First-principles data

## RhWNb6 in Pm-3
r2SCAN results
cell volume per atom: 17.4 A^3/atom

## IrCoTaMg in F-43m
r2SCAN results
cell volume per atom: 14.7 A^3/atom

## PmPr2K3O6 in C2/m
r2SCAN results
cell volume per atom: 17.9 A^3/atom

## Nb2LiPo4OCl10 in P1
r²SCAN+rVV10 results
cell volume per atom: 27.6 A^3/atom

## Cu2PtY8 in C2/m
r2SCAN results
cell volume per atom: 26.2 A^3/atom

## Sr3MgO in Pm-3m
r²SCAN+rVV10 results
cell volume per atom: 29.5 A^3/atom

## BiAmO2Cl2 in P4mm
r2SCAN results
cell volume per atom: 18.5 A^3/atom

## Ir2KO6 in P-31m
r2SCAN results
cell volume per atom: 15.3 A^3/atom